cubic intermetallic La6FeSn2 in Fm-3m, No. 225; r2SCAN, from the optical spectrum; plasma energy of the free electrons 2.95 eV
Ni8AlSi2 in Immm; DFT-r2SCAN; volume 11.0 Å³ per atom
cubic intermetallic HfZn in Pm-3m, No. 221, (111)-oriented surface; r2SCAN+rVV10; surface energy 2.35 J/m²
orthorhombic SrLuCuSe3 (strontium lutetium copper selenide) in Cmcm, No. 63; DFT-r2SCAN; volume 23.8 Å³ per atom
V4O7 in P-1; HSE06, on the structure from r2SCAN+U; electronic permittivity 11.34
rhombohedral Cs2RbAg3P2 (cesium rubidium silver phosphide) in R-3m, No. 166; r2SCAN+rVV10; lattice thermal conductivity along a at 300 K by the Boltzmann equation in r2SCAN 0.53 W/(m K); lattice thermal conductivity along b at 300 K by the Boltzmann equation in r2SCAN 0.53 W/(m K); lattice thermal conductivity along c at 300 K by the Boltzmann equation in r2SCAN 0.45 W/(m K); free path beyond which half of the heat is carried at 300 K by the Boltzmann equation in r2SCAN 3.3 nm; mean lattice thermal conductivity with one isotope of each element at 300 K by the Boltzmann equation in r2SCAN 0.51 W/(m K); share of the heat-carrying phonons' scattering that is by four-phonon collisions at 300 K by the Boltzmann equation in r2SCAN 24.6 %
NaGd2Se3 in C2/m, temperature: 300; Boltzmann equation in PET-OMat, on a structure that the potential relaxed and DFT didn't (remark: without scattering by electrons or spins; metallic, and in good metals electrons carry most of the heat; the lattice part leaves out scattering by electrons, so may be too high); lattice thermal conductivity along b at 300 K by the Boltzmann equation in a learned potential 4.82 W/(m K); lattice thermal conductivity along c at 300 K by the Boltzmann equation in a learned potential 4.71 W/(m K)
cubic ZnCo2S4 (zinc cobalt sulfide) in Fd-3m, No. 227, (110)-oriented surface, no spin; DFT-r2SCAN (remark: may be polar); surface energy 1.09 J/m²
fergusonite YNbO4 in C2/c; r2SCAN, quasi-harmonic to first order; mean linear thermal expansion at 300 K by r2SCAN 9.5 10⁻⁶/K; mean linear thermal expansion from 300 to 1000 K by r2SCAN 10.7 10⁻⁶/K; mean Grüneisen parameter at 300 K by r2SCAN 1.61; thermal pressure coefficient at 300 K by r2SCAN 4.09 MPa/K
trigonal InSiO3 in P-31m, No. 162; Boltzmann equation in r2SCAN; share of the lattice thermal conductivity that is tunnelling between modes at 300 K by the Boltzmann equation in r2SCAN 1.38 %; ratio of the best direction's lattice thermal conductivity to the worst's at 300 K by the Boltzmann equation in r2SCAN 1.52; lattice thermal conductivity in r2SCAN at 300 K in the worst direction 19.1 W/(m K); mean width of the phonons, as a share of their frequency, at 300 K by the Boltzmann equation in r2SCAN 0.89 %; mean lattice thermal conductivity at 300 K by the Boltzmann equation in r2SCAN 25.63 W/(m K)
orthorhombic KAlSb4 (potassium aluminum antimonide) in Pnma, No. 62, (101)-oriented surface; DFT-r2SCAN (remark: perhaps lowered by a distortion); surface energy 0.45 J/m²
orthorhombic CdBeS2 (cadmium beryllium sulfide) in Pna2_1, No. 33; DFT-r2SCAN; lattice thermal conductivity in its best direction at 300 K by the Boltzmann equation in r2SCAN 8.37 W/(m K); rise in the lattice thermal conductivity in r2SCAN at 300 K with one isotope of each element 2.73 %